DFT results

| Crystal | Symmetry | System | Functional | Remark | Surface energy [J/m2] |
|---|---|---|---|---|---|
| Ge2Ni2Pd4Si(010) surface | Amm2 | 5.4 Å thick film | HISS | doubtful: it includes the strain energy of another functional's geometry | 1.74 |
| VPt | P4/mmm | (110) surface, 5.7 Å film | MACE-MPA-0 (machine-learned potential) | - | 2.45 |
| CuPd2Pt(001) surface | Cmcm | 5.7 Å thick film | PET-OMAD-S (machine-learned potential) | - | 1.85 |
| Ni3Pt(11-20) surface | R-3m | 6.5 Å thick film | MACE-MPA-0 (machine-learned potential) | - | 2.28 |
| α-P4Ru(010) surface | - | 11.6 Å thick film | PET-MAD-S 1.6 (machine-learned potential) | - | 1.84 |
| AuBi(10-10) surface | P63/mmc | 15.9 Å thick film | PET-OMat-S (machine-learned potential) | - | 0.34 |
| Al2AsInSb2(100) surface | Imm2 | 10.8 Å thick film | PET-OMat-S (machine-learned potential) | - | 0.50 |
| ordered Zr0.5Ti0.5As(11-20) surface | R3m | 5.5 Å thick film | MS-B86bl | doubtful: it includes the strain energy of another functional's geometry | 1.33 |
| In6YZr5(001) surface | Immm | 13.4 Å thick film | optPBE-vdW | doubtful: it includes the strain energy of another functional's geometry | 1.31 |
| Sc2Ni3Zn | P63/mmc | (10-10) surface, 12.9 Å film | PBEsol | - | 1.93 |
| Cd2Zn3S4Se | Imm2 | (100) surface, 7.9 Å film | optPBE-vdW | doubtful: it includes the strain energy of another functional's geometry | 0.49 |
| CsLaTe2(11-20) surface | R-3m | 11.7 Å thick film | PBEsol | - | 0.45 |